{"formula": "N interstitial at the (011) twin boundary of C54-type TiSi₂", "case": "1.13 nm² of boundary area per solute atom, cell axes in order of increasing length a, b, c", "xc": "DFT (r2SCAN)", "remark": "not checked against measurements", "segregation energy at the most stable site, relative to an interstitial site in bulk TiSi₂ (negative = favourable) [eV]": -0.31}